| formula | space group | system | functional | remark | result |
|---|---|---|---|---|---|
| rhombohedral RbSmSe2(10-14)/rhombohedral Y6WO12(10-11) | - | - | r2SCAN+rVV10 with HSE06 band edges | 4f levels left out | VBM of the film relative to the substrate 2.29 eV; CBM of the film relative to the substrate 0.386 eV |
| I4/mmm In(101) on P-3m1 Cs2PtC2(10-10) | - | - | r2SCAN+rVV10 with HSE06 band edges | this method failed a lab check: a barrier's change between two metals on one substrate | electron Schottky barrier 1.38 eV; hole Schottky barrier 0.132 eV |
| rock-salt KI(100)/cubic Sc2O3(100), lattice match 2 | - | - | r2SCAN+rVV10 with HSE06 band edges | - | VBM of the film relative to the substrate 1.18 eV; CBM of the film relative to the substrate 0.201 eV |
| Pd2Si on InAs(110) | - | - | r2SCAN with HSE06 band edges | this method failed a lab check: a barrier's change between two contacts on one III–V crystal; this method failed a lab check: a barrier's change between two nitrides or other such compounds on Si or Ge | electron Schottky barrier -0.450 eV; hole Schottky barrier 0.699 eV |
| hexagonal Ta2AlC(0001)/cubic GaSb(110) | - | - | r2SCAN+rVV10 | - | shortest interatomic distance across the interface 2.60 Å; interface dipole (ID) 0.987 eV |
| Cu(111) bonded to fluorite-structured ThO2(110) | - | - | r2SCAN+rVV10 with HSE06 band edges | - | electron Schottky barrier 3.21 eV |
| Ta2PtSe6 in bilayer form | - | - | r2SCAN+rVV10 | - | normal stiffness 61.3 GPa/nm; interlayer shear stiffness 23.0 GPa/nm; interlayer gap measured between outermost atom centers 2.39 Å |
| cubic NaBr(110)/rhombohedral CsGeI3(11-20) | - | - | r2SCAN+rVV10 | - | work of separation per unit area 0.210 J/m^2; shortest interatomic distance across the interface 3.16 Å; interface dipole (ID) 0.0143 eV |
| Pm-3m BaSnO3(100) on F-43m GaAs(100), fit 2 | - | - | r2SCAN+rVV10 | - | work of separation per unit area 1.38 J/m^2; shortest interatomic distance across the interface 1.87 Å; interface dipole (ID) 0.168 eV |
| cubic ScF3(110)/rhombohedral BaTiO3(11-20) | - | - | r2SCAN+rVV10 | - | work of separation per unit area 2.27 J/m^2; shortest interatomic distance across the interface 1.99 Å; interface dipole (ID) 2.43 eV |
| cubic BaF2(111)/orthorhombic Ag5SbS4(110), lattice match 2 | - | - | r2SCAN+rVV10 with HSE06 band edges | - | VBM of the film relative to the substrate -3.32 eV; CBM of the film relative to the substrate 4.03 eV |
| hexagonal Hf(10-10)/orthorhombic AlGaN2(010) [wurtzite (10-10)] contact | - | - | r2SCAN+rVV10 with HSE06 band edges | this method failed a lab check: a barrier's change between two metals on one substrate | electron Schottky barrier 1.99 eV; hole Schottky barrier 2.40 eV |
| P42/mnm MgF2(100) on P-3m1 TiS2(0001) | - | - | r2SCAN+rVV10 | - | work of separation per unit area 0.213 J/m^2; shortest interatomic distance across the interface 3.02 Å; interface dipole (ID) 0.234 eV |
| Pnma YAlO3(001) on P2/c ScTaO4(110), fit 2 | - | - | r2SCAN+rVV10 with HSE06 band edges | - | VBM of the film relative to the substrate 0.626 eV; CBM of the film relative to the substrate 2.19 eV |
| V5CuB6 | Amm2 | partner: MgO(001) | r2SCAN | - | Wad on MgO(001) (r2SCAN) 2.49 J/m^2; r2SCAN ratio of work of adhesion on MgO(001) to work of cohesion 0.44 |
| Fm-3m YP(100) on F-43m AlAs(100) | - | - | r2SCAN+rVV10 with HSE06 band edges | this method failed a lab check: a barrier's change between two metals on one substrate | electron Schottky barrier 1.66 eV; hole Schottky barrier 0.325 eV |